Calculations on a (11-20) film of LiSn3BiTe5 (about 9 Å thick (on the ordered crystal's own axes), with Ge for the outermost Sn) with HSE03 yield a calculated band gap E<sub>g</sub> of 0.73 eV. With DFT (PBEsol), we obtain for a neutral missing In atom (site 1 of 4) in Ga<sub>2</sub>In<sub>4</sub>P<sub>5</sub>As (Cm, #8) (36-atom cell) (remark: doubtful: the moment doesn't fit the electron count, so bands are partly filled on this k-mesh) a total spin moment per cell of 0.681 μB and a highest spin magnetic moment among all atomic sites of 0.131 μB. Calculations on the (001) surface of YFeF6 (Fm-3m) (4.1 Å film) with hybrid DFT (HSE06) yield a highest spin magnetic moment among all atomic sites of 4.146 μB. Calculations on In2S2Se (R-3m) with rVV10 yield a K<sub>0</sub> of 42 GPa.